Computed values

- CdCl6CsTl (#149), (11-20)-oriented surface, 13.6 Å film: r²SCAN ionization potential (IP) 7.51 eV
- CdI2-type Br2V (#164), 2D form, 1 layer: HISS (remark: not the ground state) ionization potential (IP) 7.32 eV
- Pb3Se2Sn2Te3 (#160), (11-20)-oriented surface, 8.8 Å film: vdW-DF-cx ionization potential (IP) 4.64 eV
- Sb2S3, neutral Sb-on-S antisite (2-fold site) in a sheet, 30-atom cell: r²SCAN (remark: doubtful) ionization potential (IP) 5.34 eV
- Hf4Se8Te2Zr (#8), 2D form, 1 layer: r2SCAN+D3(BJ) ionization potential (IP) 5.19 eV
- Br2I2In2Sn (#12), (110)-oriented surface, 12.4 Å film: rMS-RPBEl ionization potential (IP) 5.40 eV
- Ag2HgGeSe4 (I-42m), (100) surface, 11.8 Å film: vdW-DF-C09 ionization potential (IP) 5.72 eV
- Ba2O4V (#139), (001)-oriented surface, 6.6 Å film: r²SCAN ionization potential (IP) 1.08 eV
- HgS4SeZn4 (#44), (010)-oriented surface, 7.8 Å film: GGA-PBEsol ionization potential (IP) 5.64 eV
- YSc2N3 (P21/m), (100) surface, 5.6 Å film: HSE ionization potential (IP) 3.30 eV
- MgHg4Te5 (R3m), (010) surface, 6.9 Å film: AM05 (remark: doubtful: the cell's symmetry or starting geometry may have kept it from a lower structure) ionization potential (IP) 5.02 eV
- ordered Cd0.8Hg0.2Te (#8), (010)-oriented surface, 6.9 Å film: GGA-PBEsol ionization potential (IP) 5.17 eV
- Fr5Br2I3 (C2/m), (110) surface, 20.3 Å film: HSE12 ionization potential (IP) 6.02 eV
- HKSn (#11), (010)-oriented surface, 11.4 Å film: r2SCAN+SOC ionization potential (IP) 3.02 eV
- ordered Bi2S2.5Se0.5 (#12), (010)-oriented surface, 6.1 Å film: HSE12s ionization potential (IP) 5.70 eV
- O3-NiO2, 2D form, 3 layers: rVV10 ionization potential (IP) 8.13 eV